First-principles data

PBEsol predicts that Ge₂N₄Si [Cc, No. 9] (+1.5% biaxial strain in the (001) plane, other dimensions held) has a direction-averaged in-plane stress σ_ip (positive for tension) of 7.532 GPa.

PBE gives CuMn₆Pt₅ [Pmmm, No. 47] (-2.4% biaxial strain in the (010) plane, other dimensions held) (remark: doubtful) a direction-averaged in-plane stress σ_ip (positive for tension) of -8.587 GPa.